Computed values

* TiSn$_{3}$NbS$_{10}$ in #156, neutral Sn vacancy (site 1 of 3), periodic cell with 45 atoms: r2SCAN+D3(BJ) average nearest-neighbor outward relaxation at the defect site -0.029 Å, maximum displacement of a host atom from its unrelaxed position 0.093 Å
* Rh$_{3}$Al in #127, neutral Rh-on-Al antisite, periodic cell with 32 atoms: DFT (r2SCAN) average nearest-neighbor outward relaxation at the defect site 0.033 Å, maximum displacement of a host atom from its unrelaxed position 0.047 Å
* ZrMnGa5 in P4/mmm, neutral Ga vacancy (12-fold site), 28-atom cell: DFT (r2SCAN) average nearest-neighbor outward relaxation at the defect site -0.061 Å, maximum displacement of a host atom from its unrelaxed position 0.122 Å
* IrPt2CuAl8 in C222, neutral Al vacancy (next to 11 Al, 1 Cu, 1 Ir and 2 Pt), 36-atom cell: DFT (r2SCAN) average nearest-neighbor outward relaxation at the defect site -0.030 Å, maximum displacement of a host atom from its unrelaxed position 0.569 Å
* Zr$_{2}$Al$_{2}$Si$_{2}$C$_{5}$ in #166, neutral Al vacancy, periodic cell with 33 atoms: DFT (r2SCAN) average nearest-neighbor outward relaxation at the defect site 0.022 Å, maximum displacement of a host atom from its unrelaxed position 0.220 Å
* NiN$_{2}$S$_{2}$ in #12, neutral Ni vacancy, periodic cell with 35 atoms: r2SCAN+rVV10 average nearest-neighbor outward relaxation at the defect site -0.080 Å, maximum displacement of a host atom from its unrelaxed position 0.678 Å
* MgZn$_{2}$O$_{3}$ in #31, neutral Zn-on-Mg antisite, periodic cell with 48 atoms: DFT (r2SCAN) average nearest-neighbor outward relaxation at the defect site 0.012 Å, maximum displacement of a host atom from its unrelaxed position 0.024 Å
* FeRh$_{2}$Al$_{3}$ in #123, neutral Fe-on-Rh antisite, periodic cell with 24 atoms: DFT (r2SCAN) (remark: doubtful) average nearest-neighbor outward relaxation at the defect site -0.050 Å, maximum displacement of a host atom from its unrelaxed position 0.138 Å
* BaMg$_{2}$As$_{2}$O$_{8}$ in #148, neutral Ba vacancy, periodic cell with 52 atoms: DFT (r2SCAN) average nearest-neighbor outward relaxation at the defect site 0.112 Å, maximum displacement of a host atom from its unrelaxed position 0.189 Å
* V$_{2}$Ru$_{3}$Ir$_{3}$ in #187, neutral vanadium-on-Ru antisite, periodic cell with 24 atoms: DFT (r2SCAN) average nearest-neighbor outward relaxation at the defect site 0.016 Å, maximum displacement of a host atom from its unrelaxed position 0.239 Å
* Pd$_{8}$Ge in #139, neutral Pd vacancy (next to 2 Ge and 10 Pd), periodic cell with 27 atoms: DFT (r2SCAN) average nearest-neighbor outward relaxation at the defect site -0.052 Å, maximum displacement of a host atom from its unrelaxed position 0.238 Å
* NbW$_{2}$S$_{3}$Te$_{3}$ in #8, neutral S vacancy (site 2 of 3), periodic cell with 27 atoms: r2SCAN+rVV10 average nearest-neighbor outward relaxation at the defect site -0.050 Å, maximum displacement of a host atom from its unrelaxed position 0.162 Å
* Ir$_{2}$AuZn$_{4}$ in #65, neutral Au vacancy, periodic cell with 28 atoms: DFT (r2SCAN) average nearest-neighbor outward relaxation at the defect site -0.076 Å, maximum displacement of a host atom from its unrelaxed position 0.134 Å
* Ca2Ir2InSn3 in Cm, neutral Sn-on-Ca antisite (next to 2 In, 3 Ir and 8 Sn), 32-atom cell: DFT (r2SCAN) average nearest-neighbor outward relaxation at the defect site -0.023 Å, maximum displacement of a host atom from its unrelaxed position 0.369 Å
* rock-salt LaS in Fm-3m, neutral La vacancy, 32-atom cell: DFT (r2SCAN) average nearest-neighbor outward relaxation at the defect site 0.016 Å, maximum displacement of a host atom from its unrelaxed position 0.016 Å
* HfPdZn$_{2}$ in #216, neutral Zn vacancy (next to 4 Hf and 4 Zn), periodic cell with 32 atoms: DFT (r2SCAN) average nearest-neighbor outward relaxation at the defect site -0.104 Å, maximum displacement of a host atom from its unrelaxed position 0.244 Å
* Li$_{5}$NbO$_{5}$ in #15, neutral Nb-on-Li antisite (site 1 of 3), periodic cell with 44 atoms: hybrid DFT (HSE06) average nearest-neighbor outward relaxation at the defect site 0.011 Å, maximum displacement of a host atom from its unrelaxed position 0.243 Å
* hexagonal Li$_{3}$Sb in #194, neutral Li vacancy (11-fold site), biaxial ε$_{∥}$ = +2.4% on (0001), 24 atoms/cell: DFT-PBEsol average nearest-neighbor outward relaxation at the defect site -0.071 Å, maximum displacement of a host atom from its unrelaxed position 0.258 Å
* Sr4HfO6 in R-3c, neutral Sr vacancy (6-fold site), 44-atom cell: DFT (r2SCAN) average nearest-neighbor outward relaxation at the defect site 0.116 Å, maximum displacement of a host atom from its unrelaxed position 0.257 Å
* LiLuTe2 in P-3m1, neutral Li vacancy, 36-atom cell: DFT (r2SCAN) average nearest-neighbor outward relaxation at the defect site 0.002 Å, maximum displacement of a host atom from its unrelaxed position 0.079 Å
* ordered Hf$_{0.625}$Ti$_{0.375}$C in #1, neutral Ti-on-Hf antisite (site 3 of 5), periodic cell with 48 atoms: DFT (r2SCAN) average nearest-neighbor outward relaxation at the defect site -0.043 Å, maximum displacement of a host atom from its unrelaxed position 0.045 Å
* NbTi5C6 in P2/m, neutral C vacancy (site 1 of 4), 24-atom cell: DFT (r2SCAN) average nearest-neighbor outward relaxation at the defect site 0.083 Å, maximum displacement of a host atom from its unrelaxed position 0.085 Å
* CaB$_{2}$H$_{8}$ in #84, neutral Ca vacancy, periodic cell with 44 atoms: DFT-PBEsol average nearest-neighbor outward relaxation at the defect site -0.056 Å, maximum displacement of a host atom from its unrelaxed position 0.871 Å
* MoPd6Al in P4/mmm, neutral Mo vacancy, 32-atom cell: DFT-PBEsol average nearest-neighbor outward relaxation at the defect site 0.019 Å, maximum displacement of a host atom from its unrelaxed position 0.057 Å
* ordered SnS$_{1.5}$Se$_{0.5}$ in #156, neutral Se vacancy, periodic cell with 24 atoms: r2SCAN+D3(BJ) average nearest-neighbor outward relaxation at the defect site 0.001 Å, maximum displacement of a host atom from its unrelaxed position 0.624 Å
* TiCu2Ge in P4/mmm, neutral Cu-on-Ti antisite, 32-atom cell: DFT (r2SCAN) average nearest-neighbor outward relaxation at the defect site -0.040 Å, maximum displacement of a host atom from its unrelaxed position 0.059 Å
* CrAs2 in Pnn2, neutral Cr vacancy, 36-atom cell: DFT-PBEsol average nearest-neighbor outward relaxation at the defect site -0.064 Å, maximum displacement of a host atom from its unrelaxed position 0.160 Å
* Ru$_{5}$CoAl$_{6}$ in #123, neutral Ru vacancy (site 3 of 3), periodic cell with 24 atoms: DFT (r2SCAN) average nearest-neighbor outward relaxation at the defect site 0.000 Å, maximum displacement of a host atom from its unrelaxed position 0.042 Å
* SrIrCuO$_{5}$ in #15, neutral O vacancy (site 2 of 3), periodic cell with 32 atoms: DFT (r2SCAN) average nearest-neighbor outward relaxation at the defect site 0.227 Å, maximum displacement of a host atom from its unrelaxed position 0.342 Å
* ordered InAs$_{0.25}$Sb$_{0.75}$ in #6, neutral As vacancy, periodic cell with 32 atoms: DFT (r2SCAN) average nearest-neighbor outward relaxation at the defect site -0.291 Å, maximum displacement of a host atom from its unrelaxed position 0.899 Å
* EuGa$_{4}$ in #139, neutral Ga-on-Eu antisite, periodic cell with 25 atoms: DFT-PBEsol average nearest-neighbor outward relaxation at the defect site -0.016 Å, maximum displacement of a host atom from its unrelaxed position 0.155 Å
* SrAg6As2 in P4/mmm, neutral Sr-on-Ag antisite (site 3 of 3), 36-atom cell: DFT (r2SCAN) average nearest-neighbor outward relaxation at the defect site 0.168 Å, maximum displacement of a host atom from its unrelaxed position 0.258 Å